Computed values

HgZn3Se4 (space group Pmn21), temperature: 600, bands: hse06, carriers: holes, doping: 19 / AMSET without the carriers' screening of phonons (r²SCAN's bands fitted to HSE06's, without spin-orbit coupling) / Seebeck coefficient with 10¹⁹ holes per cm³ at 600 K by AMSET 445 μV/K / peak power factor with holes at 600 K by AMSET 11.5 μW/(cm K²) / peak power factor with holes at 600 K by AMSET along the best axis 12.9 μW/(cm K²) / ratio of the best axis's peak power factor with holes at 600 K by AMSET to the worst axis's at that doping 1.2 / peak figure of merit with holes at 600 K for an assumed lattice 0.44
monoclinic Pb2Te3 (space group C2/c), temperature: 600, carriers: holes, doping: 19 / AMSET, without screening, in r²SCAN with spin-orbit coupling / Seebeck coefficient with 10¹⁹ holes per cm³ at 600 K by AMSET 272 μV/K
orthorhombic CuNaSe2 (space group Pnnm), temperature: 600, bands: hse06, carriers: holes, doping: 19 / AMSET without the carriers' screening of phonons (r²SCAN's bands fitted to HSE06's, with spin-orbit coupling) / Seebeck coefficient with 10¹⁹ holes per cm³ at 600 K by AMSET 411 μV/K / peak power factor with holes at 600 K by AMSET 17.0 μW/(cm K²) / peak power factor with holes at 600 K by AMSET along the best axis 55.2 μW/(cm K²) / ratio of the best axis's peak power factor with holes at 600 K by AMSET to the worst axis's at that doping 37.2 / peak figure of merit with holes at 600 K for an assumed lattice 0.45
rhombohedral As2Te2Se (space group R-3m) / AMSET without the carriers' screening of phonons (r²SCAN's bands fitted to HSE06's, with spin-orbit coupling) / Seebeck coefficient with 10¹⁹ holes per cm³ at 600 K by AMSET 421 μV/K / rate at which polar phonons scatter holes in the pure crystal at 600 K 85.3 per ps
cubic RhBiSe (space group P213) / AMSET without the carriers' screening of phonons (r²SCAN's bands fitted to HSE06's, with spin-orbit coupling) / Seebeck coefficient with 10¹⁹ holes per cm³ at 600 K by AMSET 396 μV/K / rate at which polar phonons scatter holes in the pure crystal at 600 K 26.1 per ps / share of polar phonons in the pure crystal's scattering of holes at 600 K 85 % / conductivity with 10¹⁹ holes per cm³ at 600 K by AMSET 196 S/cm
monoclinic HfTl2Te3 (space group P21/m), temperature: 600, bands: hse06, carriers: holes, doping: 19 / AMSET without the carriers' screening of phonons (r²SCAN's bands fitted to HSE06's, with spin-orbit coupling) / Seebeck coefficient with 10¹⁹ holes per cm³ at 600 K by AMSET 234 μV/K / peak power factor with holes at 600 K by AMSET 5.8 μW/(cm K²) / peak power factor with holes at 600 K by AMSET along the best axis 10.1 μW/(cm K²) / ratio of the best axis's peak power factor with holes at 600 K by AMSET to the worst axis's at that doping 4.7 / peak figure of merit with holes at 600 K for an assumed lattice 0.28
orthorhombic Mg3Te2Se (space group Cmc21), temperature: 600, bands: hse06, carriers: holes, doping: 19 / AMSET without the carriers' screening of phonons (r²SCAN's bands fitted to HSE06's, with spin-orbit coupling) / Seebeck coefficient with 10¹⁹ holes per cm³ at 600 K by AMSET 471 μV/K / peak power factor with holes at 600 K by AMSET 5.1 μW/(cm K²) / peak power factor with holes at 600 K by AMSET along the best axis 8.4 μW/(cm K²) / ratio of the best axis's peak power factor with holes at 600 K by AMSET to the worst axis's at that doping 3.2 / peak figure of merit with holes at 600 K for an assumed lattice 0.26
tetragonal BeHg3Te4 (space group I-42m), temperature: 600, bands: hse06, carriers: holes, doping: 19 / AMSET without the carriers' screening of phonons (r²SCAN's bands fitted to HSE06's, with spin-orbit coupling) / Seebeck coefficient with 10¹⁹ holes per cm³ at 600 K by AMSET 343 μV/K / peak power factor with holes at 600 K by AMSET 12.5 μW/(cm K²) / peak power factor with holes at 600 K by AMSET along the best axis 12.7 μW/(cm K²) / ratio of the best axis's peak power factor with holes at 600 K by AMSET to the worst axis's at that doping 1.0 / peak figure of merit with holes at 600 K for an assumed lattice 0.49
tetradymite (Bi2Te2S) / AMSET without the carriers' screening of phonons (r²SCAN's bands fitted to HSE06's, with spin-orbit coupling) / Seebeck coefficient with 10¹⁹ holes per cm³ at 600 K by AMSET 224 μV/K / rate at which polar phonons scatter holes in the pure crystal at 600 K 126.1 per ps / share of polar phonons in the pure crystal's scattering of holes at 600 K 90 %